Calculated properties

Q: What does r2SCAN+rVV10 give for Th4GeAsTe2 [P2/m]?
A: The average net Bader charge per Th atom is 1.68 e, the average net Bader charge per Ge atom is -2.02 e, the average net Bader charge per As atom is -1.94 e and the average net Bader charge per Te atom is -1.38 e.

Q: What does DFT (r2SCAN) give for YbCrSb3 [Pbcm]?
A: The average net Bader charge per Yb atom is 1.41 e, the average net Bader charge per Cr atom is 0.67 e and the average net Bader charge per Sb atom is -0.69 e.

Task: estimate the DFT (r2SCAN) result for Li2GeAs2 [P2_1/c, No. 14].
Answer: average net Bader charge per Li atom 0.87 e, average net Bader charge per Ge atom 0.47 e and average net Bader charge per As atom -1.11 e

Q: What does DFT (r2SCAN) give for Ga2Cu3Ba [Cmcm, No. 63]?
A: The average net Bader charge per Ba atom is 1.20 e, the average net Bader charge per Cu atom is -0.36 e and the average net Bader charge per Ga atom is -0.06 e.

Q: What does DFT (r2SCAN) give for Ga11Ni6La5 [Cmmm, No. 65]?
A: The average net Bader charge per La atom is 1.37 e, the average net Bader charge per Ni atom is -0.65 e and the average net Bader charge per Ga atom is -0.27 e.

Q: What does DFT (r2SCAN) give for Pt4Mg [I4/m, No. 87]?
A: The average net Bader charge per Mg atom is 1.65 e and the average net Bader charge per Pt atom is -0.41 e.

Q: What does DFT (r2SCAN) give for α-LiGaO2 [R-3m]?
A: The average net Bader charge per Li atom is 0.90 e, the average net Bader charge per Ga atom is 1.96 e and the average net Bader charge per O atom is -1.43 e.

Task: estimate the DFT (r2SCAN) result for Ga2ZnSc2 [C2/m, No. 12].
Answer: average net Bader charge per Sc atom 1.49 e, average net Bader charge per Zn atom -0.60 e and average net Bader charge per Ga atom -1.19 e

Task: estimate the DFT (r2SCAN) result for ZnCuRh2 [P4/mmm, No. 123].
Answer: average net Bader charge per Rh atom -0.34 e, average net Bader charge per Cu atom 0.20 e and average net Bader charge per Zn atom 0.48 e

Task: estimate the DFT (r2SCAN) result for CaRuIrGe2 [I-4m2].
Answer: average net Bader charge per Ca atom 1.44 e, average net Bader charge per Ru atom -0.45 e, average net Bader charge per Ir atom -1.01 e and average net Bader charge per Ge atom 0.01 e

Q: What does DFT (r2SCAN) give for RuNi3La2 [R-3m, No. 166]?
A: The average net Bader charge per La atom is 1.16 e, the average net Bader charge per Ni atom is -0.49 e and the average net Bader charge per Ru atom is -0.85 e.

Q: What does DFT (r2SCAN) give for Ca3Y3Ni4 [Amm2]?
A: The average net Bader charge per Ca atom is 1.13 e, the average net Bader charge per Y atom is 1.19 e and the average net Bader charge per Ni atom is -1.74 e.

Q: What does r2SCAN+rVV10 give for K2Rb2OAt2 [I4/mmm, No. 139]?
A: The average net Bader charge per Rb atom is 0.78 e, the average net Bader charge per K atom is 0.78 e, the average net Bader charge per O atom is -1.52 e and the average net Bader charge per At atom is -0.80 e.

Q: What does DFT (r2SCAN) give for CrCuNaS3 [P2_1/m, No. 11]?
A: The average net Bader charge per Na atom is 0.88 e, the average net Bader charge per Cu atom is 0.53 e, the average net Bader charge per Cr atom is 1.40 e and the average net Bader charge per S atom is -0.94 e.

Task: estimate the DFT (r2SCAN) result for RbK2LaF6 [R3].
Answer: average net Bader charge per Rb atom 0.91 e, average net Bader charge per K atom 0.89 e, average net Bader charge per La atom 2.31 e and average net Bader charge per F atom -0.83 e

Q: What does DFT (r2SCAN) give for AmLiF4 [I4_1/a, No. 88]?
A: The average net Bader charge per Li atom is 0.92 e, the average net Bader charge per Am atom is 2.33 e and the average net Bader charge per F atom is -0.81 e.